Calculated properties

Within r2SCAN, ordered Ba1.5Sr1.5Pd2 (Amm2) is found to have a CIELAB lightness of 76, an a* of -6, a b* coordinate in CIELAB colour space of 5 and a chroma C* of 8.

Within r2SCAN, GaPt4La2Si3 (P-4m2) is found to have a CIELAB lightness of 73, an a* of 5, a b* coordinate in CIELAB colour space of 5 and a chroma C* of 7.

InIrMg2Ba (P4/mmm) was studied in r2SCAN, where its CIELAB lightness equals 72, its a* equals -3, its b* coordinate in CIELAB colour space equals -5 and its chroma C* equals 6.

Sc5Zr4N10 (C2/m) was studied in r2SCAN, where its CIELAB lightness equals 61, its a* equals -3, its b* coordinate in CIELAB colour space equals -4 and its chroma C* equals 5.